crystal  space group  method  remark  result
CaNi4O8  R-3m  HSE03  doubtful  calculated energy band gap 1.41 eV
Sc2Se3  P-3m1  rev-vdW-DF2  -  V/N 24.2 A^3/atom
Nb3W3AlSn  R3  DFT-PBEsol  -  electronic density of states near the Fermi level (within about 0.2 eV) 0.539 states/eV per atom; Hill shear modulus 102.8 GPa; Young's modulus E in the Hill approximation 266.5 GPa; single-crystal elastic constant C11 349.3 GPa; single-crystal elastic constant C12 142.4 GPa; single-crystal elastic constant C13 163.4 GPa
Ti5Ir3  P4/mmm  DFT-HSE06  -  V/N 15.0 A^3/atom